DFT results

rhombohedral Sn2AsTe [R3m], substitutional Ge on the As site (GeAs), 1-in-7 replacement by PET-MAD-S 1.6 (machine-learned potential) -> substitution energy 0.70 eV
tetragonal InRh2Np2(100) [P4/mbm], 11.2 Å thick film by DFT-LDA (remark: doubtful: it includes the strain energy of another functional's geometry) -> surface energy 1.79 J/m²
cubic Cu3Pt [Pm-3m], substitutional Cd on the Cu site (CdCu), 1-in-24 replacement by hybrid DFT (HSE06) -> density of states within about 0.4 eV of the Fermi level 0.224 states/eV per atom
orthorhombic CoLaC2(010) [Amm2], 11.3 Å thick film by DFT-LDA -> density of states within about 0.2 eV of the Fermi level 0.327 states/eV per atom
monoclinic Ni2La2O5 [C2/c], substitutional N on the O site (NO) (4-fold site), 1-in-20 replacement by BEEF-vdW (remark: doubtful: the moment doesn't fit the electron count, so bands are partly filled on this k-mesh) -> net spin moment of the cell 6.487 μB, largest spin moment on one atom 1.292 μB
tetragonal Ga2PdIrSr [P4/nmm] by DFT (r2SCAN) -> formation energy -0.72 eV per atom
oP10-chromium tetraboride by DFT (r2SCAN) -> formation energy -0.27 eV per atom
hexagonal Hf5Ge3 [P63/mcm], substitutional Al on the Ge site (AlGe), 1-in-12 replacement by DFT (r2SCAN) -> lattice constant a 7.966 Å, lattice constant c 5.541 Å, mean distance from the doped site to its 11 nearest neighbours 2.917 Å, change in volume per atom 0.387 %